cubic Ba2AuSb in Fm-3m, cubic | r2SCAN meta-GGA | cell volume per atom: 35.3 Å³/atom
tetragonal MgTiAu4 in P4/mmm, tetragonal | DFT (PBEsol) | average DOS within approximately ±0.2 eV of the Fermi level: 0.729 states/eV per atom
tetragonal CaIr4Zn8 in I4/mmm, tetragonal | DFT (PBEsol) | B0: 136 GPa
tetragonal Y3Au2Zn(110) surface in P4/mmm, tetragonal, film thickness 12.6 Å | r2SCAN meta-GGA | electron work function: 3.44 eV
BaZrN2, (100) film, about 10 Å thick, with Pb for the outermost Ba | HSE06 hybrid DFT | theoretical direct band gap: 2.254 eV
tetragonal La5Pd2Au in I4/mcm, tetragonal, neutral Au vacancy (V_Au), supercell size: 32 atoms, reference: pure elements | DFT (PBEsol) | formation energy: 2.35 eV
WO3 in Pm-3m, Re substituting for W, 1 in 8 | r2SCAN meta-GGA (remark: doubtful) | total spin moment per cell: 0.333 μ_B | largest on-site spin moment: 0.062 μ_B
Mg3CdTa4Cu16 in P-43m | r2SCAN meta-GGA | average DOS within approximately ±0.4 eV of the Fermi level: 0.623 states/eV per atom | ΔH_mix relative to MgTaCu4 (F-43m) and CdTaCu4 (F-43m): -2.710 meV/atom
trigonal Ir2Cu3Al3 in P3m1, trigonal | r2SCAN meta-GGA | formation enthalpy: -0.40 eV per atom
monoclinic Cs2Rb2TeSSe4 in Cm, monoclinic | HSE06 hybrid DFT | mass density: 3.949 g/cm3 | average nearest-neighbour interatomic distance: 2.842 Å | length of lattice vector a: 11.42 Å | unit-cell parameter b: 8.012 Å | unit-cell parameter c: 8.390 Å | interaxial angle β in the conventional cell: 91.84 deg
orthorhombic La8Sb2SeS5 in Fmmm, orthorhombic | DFT (PBEsol) | formation enthalpy: -1.90 eV per atom
hexagonal ordered InSe0.5S0.5 in P6_3mc, hexagonal, neutral Se vacancy (V_Se) (site 1 of 2), 48-atom supercell | HISS | theoretical largest gap near EF: 1.377 eV | theoretical energy of the lowest unoccupied state relative to the highest occupied state: 1.377 eV
Ca3LaRh4Sn8 in Cm | HSE06 hybrid DFT | cell volume per atom: 22.4 Å³/atom
trigonal Sr3Si5 in P31m, trigonal, Ge on the Si site (Ge_Si) (8-fold site), 1 out of 15 | r2SCAN meta-GGA | length of lattice vector a: 7.199 Å | unit-cell parameter c: 4.548 Å | mean dopant-site bond length (CN = 2): 2.441 Å | volumetric strain based on volume per atom: 0.284 %
monoclinic Mg3Se2Te in Cc, monoclinic, As on the Te site (As_Te), 1 out of 8 | DFT (PBEsol) | energy of substitution: 2.06 eV
orthorhombic Pt3Sn2 in Pnma, orthorhombic | DFT (PBEsol) | average DOS within approximately ±0.4 eV of the Fermi level: 0.385 states/eV per atom